First-principles data

Crystal & Theory & Shortest bond from adsorbate Al to surface Co [Å] & Shortest bond from adsorbate Al to surface Al [Å] & Al-F bond length within the adsorbate [Å] \\
\hline
AlF on the Al/Co-terminated (110) surface of CoAl & rev-vdW-DF2 & 2.35 & 2.76 & 1.66 \\